At the PET-OMat-S (machine-learned potential) level, a neutral aluminum vacancy defect in rhombohedral ordered Ga₁.₅Al₀.₅O₃ (space group R3, No. 146) (40 atoms per supercell, pure elements as reference) shows an E_form of 11.66 eV.

According to HSE06@PBE, a neutral sulfur vacancy defect (site 1 of 4) in monoclinic ordered Si₀.₂₅Ge₀.₇₅S₂ (space group C2, No. 5) (24-atom supercell) has a calculated width of the largest electronic gap close to EF of 1.920 eV and a calculated energy of the lowest unoccupied state relative to the highest occupied state of 1.920 eV.

According to MEAM (force field), orthorhombic Fe₂Mn (space group Cmmm, No. 65) has a bulk modulus B of 162 GPa.

At the PBE+D3(BJ) level, a 2D sheet of monoclinic BiSbSeTe₂ (space group C2/m, No. 12) (1 monolayer) shows a cleaving energy of 0.44 J/m2.